Calculated properties

Q: What does DFT (r2SCAN) give for cubic NiIn₂ [Fm3̄m, no. 225]?
A: The average Bader volume of Ni is 16.2 Å^3 and the average Bader volume of In is 21.2 Å^3.

Task: estimate the DFT (r2SCAN) result for trigonal Sr₃ZnRu₂O₉ [P3̄m1, no. 164].
Answer: average Bader volume of Sr 15.9 Å^3, average Bader volume of Zn 7.8 Å^3, average Bader volume of Ru 9.4 Å^3 and average Bader volume of O 12.2 Å^3

Q: What does DFT (r2SCAN) give for monoclinic Sc₄BBr₃Cl₂ [C2/m, no. 12]?
A: The average Bader volume of Sc is 11.4 Å^3, the average Bader volume of B is 22.4 Å^3, the average Bader volume of Br is 32.7 Å^3 and the average Bader volume of Cl is 29.9 Å^3.

Task: estimate the DFT (r2SCAN) result for Gd8Sn3O8 [C2/m].
Answer: average Bader volume of Gd 16.8 Å^3, average Bader volume of Sn 40.9 Å^3 and average Bader volume of O 14.7 Å^3

Q: What does DFT (r2SCAN) give for Ti5Sb3 [P63/mcm]?
A: The average Bader volume of Ti is 13.1 Å^3 and the average Bader volume of Sb is 28.8 Å^3.

Task: estimate the r²SCAN+rVV10 result for C17H16Cl2FePdS2 [P-1].
Answer: average Bader volume of Fe 10.0 Å^3, average Bader volume of Pd 19.5 Å^3, average Bader volume of C 10.8 Å^3, average Bader volume of H 6.1 Å^3, average Bader volume of S 20.0 Å^3 and average Bader volume of Cl 31.2 Å^3

Q: What does r²SCAN+rVV10 give for BaYAgTe2S [Cmcm]?
A: The average Bader volume of Ag is 20.8 Å^3, the average Bader volume of Ba is 27.2 Å^3, the average Bader volume of Y is 15.8 Å^3, the average Bader volume of Te is 41.2 Å^3 and the average Bader volume of S is 27.8 Å^3.

Task: estimate the DFT (r2SCAN) result for Cr3C2 [Pnma].
Answer: average Bader volume of Cr 8.5 Å^3 and average Bader volume of C 9.5 Å^3